Calculated properties

formula, case, theory, remark, result
gaseous Fe(CO)3(N2), name: tricarbonyl(dinitrogen)iron, ωB97M-V//ωB97X-D3(BJ), -, Fe 3d share of the orbital emptied by vertical ionization 65 %; C 2p share of the orbital emptied by vertical ionization 16 %; O 2p share of the orbital emptied by vertical ionization 14 %; root-mean-square radius of the orbital emptied by vertical ionization 1.5 Å
grain boundary diffusion of Ge along the Σ7 (321)[-111] symmetric tilt boundary in fcc Au, -, PBEsol, the same calculation in r2SCAN missed its lab check; may depend on the cell's width, migration barrier of the Ge interstitial or interstitialcy (along [-111]) 0.63 eV; migration barrier of the Ge interstitial or interstitialcy (along [1-45]) 0.82 eV
amorphous In-Ga-Zn oxide (In:Ga:Zn = 4:2:3), "O atom (bonded to 1 In, 1 Ga and 1 Zn; 3.17 Å from the defect) at an O vacancy holding two H (charge +2; as one H on metal and a hydroxyl; the missing O was bonded to 3 In and 1 Zn; nearest metals In at 2.0 Å, Zn at 2.1 Å, In at 2.3 Å, In at 2.7 Å and Ga at 3.1 Å)", r2SCAN, "not checked against measurements; a learned potential made the glass; without the cell's charged background, about 0.2 eV higher per unit of positive charge; with the core hole its sign may differ", initial-state O 1s binding-energy shift (relative to its element's mean in the defect-free film) -0.40 eV; initial-state O 1s binding-energy shift (relative to the same atom without the defect) -0.05 eV
HfCl4 adsorbed on bare Ni(100), "coverage 1.04 per nm², intact", vdW-DF2, -, shortest bond from adsorbate Hf to surface Ni 2.38 Å